Computed values

Tl2SnCl6 in Fm-3m, #225, -3.6% biaxial strain in the (001) plane, other dimensions held by LDA → E(ε) − E(0) 18.53 meV per atom, half-trace of the in-plane stress tensor (compression negative) -3.853 GPa
GeSe, 2D form, +1.5% biaxial strain in its plane by LDA → E(ε) − E(0) 2.189 meV per atom, avg. in-plane σ_2D (tension > 0) 0.616 N/m
HgZnS2 in Cm, #8, +1.6% biaxial strain in the (001) plane by Stillinger-Weber (force field) → E(ε) − E(0) 3.482 meV per atom, half-trace of the in-plane stress tensor (compression negative) 1.569 GPa
B31 NiSi, +2.25% shear strain between [100] and [010] by PET-OMat-S (machine-learned potential) → E(ε) − E(0) 2.258 meV per atom, shear component of the stress tensor 2.661 GPa
InGaPSb in R3m, #160, +0.75% biaxial strain in the (0001) plane by PBEsol → E(ε) − E(0) 1.121 meV per atom, half-trace of the in-plane stress tensor (compression negative) 0.942 GPa
Bi2Te3 in R-3m, #166, +2% biaxial strain in the (0001) plane, other dimensions held by PBE+D3(BJ) → E(ε) − E(0) 7.434 meV per atom, half-trace of the in-plane stress tensor (compression negative) 1.699 GPa
Zr2Br5Cl3 in P1, #1, -1.2% biaxial strain in the (010) plane by PBE+D3(BJ) → E(ε) − E(0) 1.138 meV per atom, half-trace of the in-plane stress tensor (compression negative) -0.425 GPa
Ge2Sb2Se2Te3 in Cm, #8, +1.5% biaxial strain in the (100) plane by SevenNet-l3i5 (machine-learned potential) → E(ε) − E(0) 3.135 meV per atom, half-trace of the in-plane stress tensor (compression negative) 1.079 GPa
CuS in P42/mmc, +2% biaxial strain in the (001) plane by PET-MAD-S 1.6 (machine-learned potential) → E(ε) − E(0) 4.560 meV per atom, half-trace of the in-plane stress tensor (compression negative) 2.010 GPa
Y2Sc5InN8 in Cmmm, +2.25% shear strain between [010] and [001] by LDA → E(ε) − E(0) 2.704 meV per atom, shear component of the stress tensor 3.236 GPa
rocksalt PbTe, -1.5% biaxial strain in the (110) plane, other dimensions held by GFN1-xTB (tight binding) → E(ε) − E(0) 10.11 meV per atom, half-trace of the in-plane stress tensor (compression negative) -3.595 GPa
ZrS2, 2D form, +4% uniaxial strain along a shortest lattice vector, other dimensions held by LDA → E(ε) − E(0) 13.19 meV per atom, in-plane uniaxial stress (+ tensile, − compressive) 2.924 N/m
AlBN2 in P3m1, #156, -1% biaxial strain in the (0001) plane by PET-OMAD-S (machine-learned potential) → E(ε) − E(0) 3.087 meV per atom, half-trace of the in-plane stress tensor (compression negative) -6.162 GPa
BaSnO3 in Imma, #74, +0.8% uniaxial strain along [001] by PET-MAD-S 1.6+D3(BJ) (machine-learned potential) (remark: doubtful) → E(ε) − E(0) 0.684 meV per atom, uniaxial stress σ (positive in tension) 1.985 GPa
LaAlO3 in Imma, #74, +3.6% biaxial strain in the (001) plane by MACE-MPA-0+D3(BJ) (machine-learned potential) → E(ε) − E(0) 34.09 meV per atom, half-trace of the in-plane stress tensor (compression negative) 13.05 GPa
Sn2Ge3SiN8 in C2, #5, +2.4% biaxial strain in the (001) plane by PBE → E(ε) − E(0) 14.06 meV per atom, half-trace of the in-plane stress tensor (compression negative) 7.501 GPa
TiCoNiSi6 in P3m1, #156, +2% uniaxial strain along [1-100], other dimensions held by SevenNet-0 (machine-learned potential) → E(ε) − E(0) 3.511 meV per atom, uniaxial stress σ (positive in tension) 3.856 GPa
SnGeSi2O8 in P1, #1, +1% biaxial strain in the (001) plane by PET-MAD-S 1.6 (machine-learned potential) → E(ε) − E(0) 0.324 meV per atom, half-trace of the in-plane stress tensor (compression negative) 0.338 GPa
Fe6PtNi5 in P4/mmm, #123, -1.6% uniaxial strain along [110] by PET-OMat-S (machine-learned potential) → E(ε) − E(0) -0.063 meV per atom, uniaxial stress σ (positive in tension) -1.182 GPa
Ba2TiSnO6 in P4/mmm, #123, +0.5% biaxial strain in the (001) plane by LDA → E(ε) − E(0) 0.705 meV per atom, half-trace of the in-plane stress tensor (compression negative) 1.716 GPa
In2GaAsSb2 in Pmn21, +1.2% uniaxial strain along [100] by PBEsol → E(ε) − E(0) 0.843 meV per atom, uniaxial stress σ (positive in tension) 0.778 GPa
In5P2As2Sb in Imm2, #44, +3% biaxial strain in the (001) plane, other dimensions held by LDA → E(ε) − E(0) 19.17 meV per atom, half-trace of the in-plane stress tensor (compression negative) 3.465 GPa
TiPdGe2 in Pmn21, #31, +2.25% shear strain between [001] and [100] by PET-OMAD-S (machine-learned potential) → E(ε) − E(0) 0.559 meV per atom, shear component of the stress tensor 0.534 GPa
Zn4SbB3O10 in Cm, #8, +3% uniaxial strain along [100], other dimensions held by PBE → E(ε) − E(0) 4.697 meV per atom, uniaxial stress σ (positive in tension) 4.564 GPa